Computed values

Calculations on the reaction Hf(NMe2)4 → HfC8H24N4(H)* (in which the surface's O-H bond parts, with what it took from the surface in brackets; Hf(NMe2)4 = tetrakis(dimethylamido)hafnium) at a full inhibitor layer of aniline (bound by aniline + OH* → C6H6N* + H2O; 4.2 per nm²) on amorphous HfO2 with 6.7 OH per nm² (1.19 nm² cell, gas at 10 Pa) with transition-state theory on optB88-vdW//r²SCAN+rVV10 (remark: not checked against measurements; a product has no bond to the surface, and might desorb; one patch of a glass that a learned potential made; the product can fall back, so it assumes a further step that takes 1 s; with estimated vibrations) yield a log10(r_net / s⁻¹) per site at 150 °C, competing reactions neglected of -13.7, a log10(r_net / s⁻¹) per site at 250 °C, competing reactions neglected of -15.0 and a log10(r_net / s⁻¹) per site at 350 °C, competing reactions neglected of -15.9. Calculations on a Cu-on-Hf substitution in HfZrO₄ in Pc (ordered alloy, lowest-energy configuration for each charge state) with DFT-HSE06 (remark: the supercell may bias an open shell's anisotropy; not checked against measurements) yield a change in charged-state formation energy at E_F = VBM, q = -2, hydrostatic ΔV/V = -1.5% of 28 meV, a change in charged-state formation energy at E_F = VBM, q = -2, hydrostatic ΔV/V = +1.5% of -30 meV, a strain-induced shift in formation energy under -2% in-plane biaxial strain on (001), q = -2, E_F = E_VBM of -111 meV, a strain-induced shift in formation energy under +2% in-plane biaxial strain on (001), q = -2, E_F = E_VBM of 20 meV, a strain-induced shift in formation energy for charge state q = -2 with E_F at the valence band maximum, uniaxial stress along [100], ε = -1% of -39 meV and a strain-induced shift in formation energy for charge state q = -2 with E_F at the valence band maximum, uniaxial stress along [100], ε = +1% of 30 meV. With rev-vdW-DF2, we obtain for solid Ag(C9H27Si4)(C11H20N2) (C9H27Si4 has SMILES C[Si](C)(C)[Si-]([Si](C)(C)C)[Si](C)(C)C, C11H20N2 has SMILES CC(C)(C)n1[c-][n+](C(C)(C)C)cc1) (crystal of discrete molecules packed in P21/c, 4 f.u. in the primitive cell) (remark: this method missed its lab check on differences between like compounds; this functional's sublimation energies depend on the pseudopotentials) an electronic energy change on sublimation (no vibrational terms) of 160.0 kJ/mol, a Δ_subH at 298 K (approximated by static Δ_subE − 2RT) of 155.1 kJ/mol, an energy cost of breaking up the lattice into free molecules without geometry relaxation of 165.7 kJ/mol and a monomer relaxation energy E(optimized) − E(crystal geometry) of -5.7 kJ/mol. With r²SCAN+rVV10, we obtain for a C atom (bonded to H and 2 C; one of 4 alike) of intact adsorbed benzotriazole on O(2×1)/Mo(110) with threefold-hollow adsorption at θ_O = 0.5 (adsorption density 0.89 nm⁻²) a bond distance R(C–H) of 1.08 Å, a d_C-C of 1.39 Å and a vertical position with respect to the top non-H surface atom prior to adsorption of 2.5 Å. With DFT-r2SCAN, we obtain for an O atom (bonded to 2 In and 2 Zn; 2.65 Å from the defect) at interstitial H (charge -1; as H on metal; nearest metals In at 1.8 Å, Zn at 2.0 Å, Zn at 2.4 Å, Zn at 2.5 Å and In at 3.2 Å) in low-density amorphous InGaZnO₄ (5.24 g/cm³) (remark: not checked against measurements; a learned potential made the glass; usually not the lowest form at this charge; without the cell's charged background, about 0.2 eV higher per unit of positive charge; with the core hole its sign may differ) an initial-state O 1s core-level binding energy shift relative to the O average in the defect-free film of -0.02 eV and a change in the atom's initial-state O 1s binding energy on introducing the defect of -0.36 eV. Calculations on the gas-phase abstraction Co(tmeda)Cl2 + CH3 → Co(CH3N(CH3)CH2CHN(CH3)CH3)Cl2 + CH4 (tmeda: tetramethylethylenediamine) with ωB97M-V//ωB97X-D3(BJ) (remark: this method missed its lab check on activation energies; spin-contaminated) yield a ΔH‡ (298 K, triplet path, vs. separated reactants) of 41.2 kJ/mol. Calculations on the gas-phase dissociation Cu(acac)(CNMe)⁻ → Cu(acac)⁻ + CNMe (CNMe: methyl isocyanide, acac: acetylacetonato) with ωB97M-V//ωB97X-D3(BJ) (remark: not checked against measurements; the ion is at best metastable; a dipole-bound anion wouldn't show in this basis) yield a dissociation energy D_0 of 1.34 eV. Calculations on Mo(CO)6 adsorbed on a full inhibitor layer of pivalic acid (bound by tBuCOOH + OH* → C5H9O2* + H2O; 3.6 per nm²), less one molecule per cell, on a-Al₂O₃ slab with 7.2 surface OH per nm² (1.11 nm² periodic slab model) with r²SCAN+rVV10 (remark: not checked against measurements; one patch of a glass that a learned potential made; the slab has a lower form) yield a molecular adsorption energy, E(surface + molecule) − E(surface) − E(molecule) of -0.52 eV. With one-shot HSE06 on r²SCAN+rVV10 orbitals and geometries, we obtain for a free-standing ZrO₂ slab (parent phase: polar orthorhombic Pca21, orientation: (101), cation layers: 8) (P along c, 2 F⁻ adsorbed on the P+ surface and 2 F substituting for O on the P− surface per 37 Å²) (remark: not checked against measurements) an E(parent bulk) − E(monoclinic P21/c bulk) of 62.4 meV per cation and an ionisation energy change ΔIE from the bare film (bulk band-edge reference, two-face average) of 0.00 eV. Calculations on Ba-doped polar orthorhombic HfO₂ (Pca2₁) with Ba on 3.12% of cation sites and charge-compensating vacancies on 1.56% of O sites ((111) film, +3% biaxial strain, one Hf₃₁BaO₆₃ SQS) with HSE06 on r²SCAN+rVV10 geometries (remark: not checked against measurements) yield a calculated band gap (counting any defect levels) of 5.62 eV. With DFT-r2SCAN, we obtain for Al_Ga at the (0001) I1 stacking fault in GaN in P6₃mc (in the q = 0 charge state) a QTAIM charge of Al in the site adjacent to the fault plane of 2.50 e, a nearest-neighbour distance of Al at the site closest to the fault plane of 1.895 Å, a Bader charge of Al far from the fault of 2.50 e, an Al nearest-neighbour distance far from the fault plane of 1.896 Å and a defect relaxation volume away from the fault, in the bulk-like region of -2.0 Å³. With a collision-limit estimate on PBE0-D3(BJ), we obtain for the gas-phase reaction ZnMe(tBu) → ZnMe + tBu (remark: not checked against measurements) an upper-limit estimate of log10(k_∞ / s⁻¹) at T = 200 °C of -6.1, an upper-limit estimate of log10(k_∞ / s⁻¹) at T = 300 °C of -1.7 and an upper-limit estimate of log10(k_∞ / s⁻¹) at T = 400 °C of 1.4. With transition-state theory on r²SCAN+rVV10, we obtain for a lone H ad-atom on Al(111) (remark: this method missed its lab check on barriers; only a scale, as the barrier is under 3 kT) an adatom hop rate per path along the easy diffusion direction at 400 °C of 1.6e+12 s⁻¹. With PBE0-D3(BJ)//ωB97X-D3(BJ), we obtain for the gas-phase ion-pair formation e⁻ + OsOF → OsF⁺ + O⁻ + e⁻ (remark: not checked against measurements) a 0 K thermochemical threshold energy of 13.29 eV. Calculations on CCN adsorbate on Al₃Ta(110), Al-terminated with rev-vdW-DF2 yield a minimum bond length from adsorbed-species carbon to surface aluminum of 1.97 Å, a minimum bond length from adsorbed-species carbon to surface tantalum of 2.47 Å, a minimum bond length from adsorbed-species nitrogen to surface aluminum of 1.96 Å, a C–C bond distance in the adsorbate of 1.34 Å and an intra-adsorbate C–N bond length of 1.22 Å. With RPBE//rev-vdW-DF2, we obtain for the Langmuir–Hinshelwood reaction of Ta(NH₂)Br₃* with H* yielding Ta(NH₂)Br₂* and HBr* on N-terminated epsilon-TaN(10-11) (remark: this method puts whole depositions too far uphill) a reaction energy E_rxn, non-interacting separate adsorbates of 1.81 eV. Calculations on Mn5Si3-type Y₅Si₃ (at the r2SCAN equilibrium geometry) with LAK + Boltzmann transport with a constant mean free path (remark: the same calculation in r2SCAN missed its lab check) yield a 295 K Hall concentration (unsigned, from the mean Hall coefficient) of 0.398 ×10²² cm⁻³ and a Hall mobility at 295 K divided by the mean free path in nm of 3.72 cm²/Vs. Calculations on the reaction Ru(CH2CHCHCH2)(PhEt)* + O* → Ru(PhEt)* + CH2CHCHCH2O* on Ru(0001) (PhEt: ethylbenzene) with RPBE//rev-vdW-DF2 (remark: this method puts whole depositions too far uphill) yield a reaction energy E_rxn, non-interacting separate adsorbates of -0.46 eV. Calculations on the gas-phase dissociative ionization e⁻ + GeMe3(acac) → GeMe3 + acac⁺ (rearranged) + 2 e⁻ (acac: acetylacetonato) with r²SCAN-D4//ωB97X-D3(BJ) (remark: not checked against measurements) yield a 0 K thermochemical threshold energy of 11.59 eV. Calculations on the Se–Pb pair (neutral atoms, isolated) (different orbitals for different spins, lowest state found) with scalar-relativistic ωB97M-V (remark: unlike r2SCAN's) yield a number of unpaired electrons (n_α − n_β) at r = 0.5 Å of 2 and a number of unpaired electrons (n_α − n_β) at r = 0.6 Å of 0.00. With DD-PBE0 on r²SCAN+rVV10 geometries, we obtain for TiO₂ in the rutile structure with Ga on 4 of the Ti sites and vacancies on 2 of the O sites in 8 formula units (relaxed to zero stress, lowest-energy configuration sampled, SG P1) (remark: not checked against measurements; the rutile cell is probably only metastable) a calculated band gap of 4.11 eV. With ωB97M-V/SMD//B3LYP-D4 with 12 explicit outer waters plus a DLPNO-CCSD(T) correction found without them, we obtain for the aqueous equilibrium [Ge(OH)6]²⁻ + C2H5NO2 ⇌ [Ge(C2H4NO2)(OH)5]²⁻ + H2O (ligand, in any protonation state: glycinate) (remark: not checked against measurements, and ωB97M-V/SMD's mean absolute error on binding constants is 1.8 log units) a log K value for the reaction at 25 °C of 2.1. Calculations on gaseous MoF3Cl2⁻ (triplet, anion of: dichlorotrifluoromolybdenum) with PBE0-D3(BJ)//ωB97X-D3(BJ) (remark: the singlet is spin-contaminated, so the true gap is probably about twice this) yield an electronic energy of the singlet state with respect to the triplet state of 0.34 eV. With HISS, we obtain for an O vacancy–N complex near the amorphous Al₂O₃/bixbyite In₂O₃(001) interface (site in bixbyite In₂O₃, depth 7.3 Å, origin at interface 1) (remark: one site in one model; a metastable level in HSE06; the same calculation in HSE06 missed its lab check) a +2/+1 transition level above the VBM of bixbyite In₂O₃ of 2.30 eV and a +1/0 transition level above the VBM of bixbyite In₂O₃ of 1.84 eV.